Calculations on the vacancy-vacancy pair (Va(O)–Va(O)) in monoclinic ZrO2 (space group P2_1/c) (charge +1, spin 1/2, on the O site with 4 Zr at a mean 2.21 Å and the O site with 3 Zr at a mean 2.09 Å, about C1 symmetry, nucleus: Zr with 7 O at 2.05 to 2.28 Å, 6.3 Å from the atom with the most spin) with HSE06 (remark: hardly checked against measurements for such a metal; much of the isotropic part may be the PAW potential's error; the isotropic part is numerically unsure by about 3 MHz; the orbital term is left out, and may be large; the isotropic part lacks core polarization) yield an isotropic ⁹¹Zr HFCC of -6.62 MHz.
With DD-PBE0 on HSE06 geometries, we obtain for substitutional La on the Zr site in HfZrO4 (space group Pc) (polar orthorhombic phase, Hf and Zr in alternate (001) planes, charge +1, spin 1, about C1 symmetry, nucleus: Zr with 7 O at 2.02 to 2.28 Å, 6.76 Å from the atom with the most spin) (remark: a lower, rearranged state exists; the defect's images may have set the spin's place; the isotropic part is numerically unsure by about 3 MHz; the isotropic part lacks core polarization) an isotropic ⁹¹Zr HFCC of 7.43 MHz.